Computed values

crystal & symmetry & method & remark & result \\
\hline
AlB₅As₆ & P6̄m2, #187 & LDA & without LO-TO splitting & ω_max(Γ) 750 cm^-1 \\
ordered Cd₀.₇₅Zn₀.₂₅Se & P4̄3m, #215 & Stillinger-Weber (force field) & - & lowest zone-center optical phonon frequency (negative if imaginary) 103.7 cm^-1 \\